- Mg₃V₂O₈ (magnesium orthovanadate) in Cmce, ion: Ag, by: interstitial, directions: 1: HSE06 (on a learned potential's structures, which DFT didn't relax again where its forces were small, with any size correction from that potential's own relaxations, and in HSE06's lattice) HSE06-calculated migration energy Em of Ag_i along the easiest route 1.294 eV